Computed values

[hybrid DFT (HSE06)] beta-trisilicon tetranitride (P63/m, No. 176), vacancy–Ge complex (V_N–Ge_Si), charge -2, spin 1/2, on the N site with 3 Si at a mean 1.74 Å, about Cs symmetry, nucleus: N with 2 Si at 1.69 to 1.72 Å and 1 Ge at 2.01 Å, 2.01 Å from the atom with the most spin: principal component of A(¹⁴N) with the smallest absolute value = -3.73 MHz, principal component of A(¹⁴N) with the second-largest magnitude = -3.97 MHz, principal ¹⁴N hyperfine coupling constant of largest magnitude = -4.66 MHz, core-polarization correction to the ¹⁴N Fermi-contact hyperfine coupling = 0.36 MHz